Computed values

Within r²SCAN, rhombohedral GeTe [R3m, no. 160] (polar rhombohedral structure, in tension along [10-10], other stresses relaxed) (remark: past the peak, where the crystal may have given way) is found to have a length of the most stretched Ge–Te bond at 2.5% tensile strain of 2.910 Å.